Calculated properties

With DFT (r2SCAN), we obtain for Zr7SiAs6 [R-3] an energy of formation of -1.22 eV per atom.

With RPA on RPBE's orbitals, for r²SCAN's lowest face, we obtain for Ag₂Al₇Y₃ [#166] a surface energy by the RPA of 1.37 J/m².

Calculations on a (001)-oriented AgHg₇Mg₈Te₁₆ surface [#81] with DFT (r2SCAN) yield a surface energy of 0.31 J/m².

Calculations on Hf₂N₂Y [#166] with DFT (r2SCAN) yield a bulk modulus of 183 GPa.

Calculations on Cu₃S₂ [#166] with DFT (r2SCAN) yield a bulk modulus of 92 GPa.

Calculations on Ag₂₄Br₈OS₇ [#2] with r²SCANh yield a net moment of 0.00 μB per atom.

With hybrid DFT (HSE06), we obtain for CaTe₂Tl₂ [#166] a calculated least direct gap of 1.66 eV and a calculated band gap with spin-orbit coupling of 0.85 eV.

With r²SCAN+rVV10, we obtain for AlKTe₂ [#140] a bulk modulus of 24 GPa.

With DFT (r2SCAN), we obtain for Pd₅PtSi₂Sn [#19] a density of 10.79 g/cm³, an energy above competing phases of 45 meV/atom, a cohesive energy of 4.93 eV/atom and a states at Fermi level of 0.18 per eV per atom.

Calculations on Cs4Zr5O12 [R-3m] with r²SCAN+rVV10 yield a net moment of 0.00 μB per atom.

Calculations on CoFe₃Rh₄ [#123] with DFT (r2SCAN) yield a volume of 13.3 Å³ per atom.

With r²SCAN+U, we obtain for Ca₇Cu₈NiO₁₆ [#38] a shear modulus of 46 GPa and a Young's modulus of 122 GPa.

With DFT (r2SCAN), we obtain for the (201) surface of LuCoGa [Pnma] a surface energy of 1.61 J/m².

Calculations on GaNbSc [#129] with DFT (r2SCAN) yield a net moment of 0.00 μB per atom.

With r²SCAN+rVV10, we obtain for LiS₂Sc [#166] a net moment of 0.00 μB per atom.

With hybrid DFT (HSE06), we obtain for BeCu₂SiTe₄ [#82] a calculated least direct gap of 1.78 eV, a calculated band gap with spin-orbit coupling of 1.27 eV, a density of 5.57 g/cm³ and an energy above competing phases of -13 meV/atom.